First-principles data

HfFe$_{4}$Ge$_{6}$ [I-42m] was studied in DFT (PBEsol), where its computed lowest direct bandgap equals 0.396 eV.
Within HISS, Mg$_{2}$GeO$_{4}$ [Fddd] is found to have a computed lowest direct bandgap of 6.116 eV and a hole conductivity effective mass (directional harmonic mean) of 1.343 m_e. Measurements on Mg2GeO4 (spinel, Fd-3m) find an optical gap of 5.1 eV (film, spectroscopic ellipsometry).
Ag2TlAsS4 [I222] was studied in HISS, where its computed lowest direct bandgap equals 2.274 eV and its hole conductivity effective mass (directional harmonic mean) equals 0.452 m_e.
The (100) face of alpha-ThCl$_{4}$ (12.9 Å film) was studied in hybrid DFT (HSE06), where its computed lowest direct bandgap equals 5.559 eV.